DFT results

Compound  Symmetry  Functional  Result
Ho₆Mn₂₃  Fm3̄m  r2SCAN meta-GGA  shortest Mn–Mn bond length 2.60 Å; Ho–Mn nearest-neighbor distance 3.10 Å
HfCo  Immm  r2SCAN meta-GGA  Hf–Co nearest-neighbor distance 2.57 Å
ZrNi₅P  P4/mmm  r2SCAN meta-GGA  Ni–P nearest-neighbor distance 2.25 Å; Zr–Ni nearest-neighbor distance 2.60 Å
Cs₂UO₂Se₂  C2/m  r2SCAN+rVV10  U–O nearest-neighbor distance 1.82 Å; U–Se nearest-neighbor distance 2.86 Å; Cs–O nearest-neighbor distance 3.06 Å
CuMg₃₀MnO₃₂  P4/mmm  r2SCAN+U  Cu–O nearest-neighbor distance 2.04 Å; Mg–O nearest-neighbor distance 2.05 Å; Mn–O nearest-neighbor distance 2.14 Å
Mg₁₃Ga₁₆  I4̄3m  r2SCAN meta-GGA  shortest Ga–Ga bond length 2.64 Å; Mg–Ga nearest-neighbor distance 2.88 Å
CsCmNb2O7  Pmc21  r2SCAN meta-GGA  Nb–O nearest-neighbor distance 1.76 Å; closest curium–oxygen separation 2.32 Å; Cs–O nearest-neighbor distance 2.99 Å
La₃TiSe₆  Cmc2₁  r2SCAN+rVV10  Ti–Se nearest-neighbor distance 2.45 Å; La–Se nearest-neighbor distance 2.93 Å